r²SCAN+U run on LiTlNpI6 (P-31c) finished: hull distance = 33 meV atom⁻¹, volumetric mass density = 5.12 g/cm^3
r2SCAN run on Ba3Sr2Ca7 (P2/m) finished: hull distance = 85 meV atom⁻¹, E_coh = 1.95 eV/atom, volumetric mass density = 2.33 g/cm^3